Calculated properties

transition-state theory on ωB97M-V//r²SCAN+rVV10 predicts that the reaction O-[C3H7Cl2Si]* + HfCl4 → O-HfCl3* + [C3H7Cl2Si]Cl* at a full inhibitor layer of trichloro(propyl)silane (bound by Si(nPr)Cl3 + H* → SiC3H7Cl2* + HCl; 2.5 per nm²), less one molecule per cell, on amorphous HfO2 with 6.7 OH per 100 Å² of surface (surface cell area 1.19 nm², p = 10 Pa) (remark: not checked against measurements; an unconfirmed saddle; one patch of a glass that a learned potential made; the product can fall back, so it assumes a further step that takes 1 s; with estimated vibrations) has a log₁₀ of the net reaction rate per surface site (s⁻¹) at 150 °C, side reactions ignored of -18.0, a log₁₀ of the net reaction rate per surface site (s⁻¹) at 250 °C, side reactions ignored of -14.6 and a log₁₀ of the net reaction rate per surface site (s⁻¹) at 350 °C, side reactions ignored of -12.2.
rev-vdW-DF2//r²SCAN+rVV10 gives the reaction Ru(tmm)(CO)3 → Ru(tmm)(CO)2* + CO (Ru(tmm)(CO)3 = tricarbonyl(trimethylenemethane)ruthenium) at a full inhibitor layer of 3-hexyne (bound by hexyne + H* → C6H11*; 3.1 per nm²), less one molecule per cell, on TiN(111) ending in a complete oxygen layer at the would-be nitrogen sites, with every third O atom bonded to H (1.62 nm² surface unit cell) (remark: not checked against measurements; a spectator ligand has slipped on or left its metal) a reaction energy between isolated reactants and isolated products of 2.81 eV.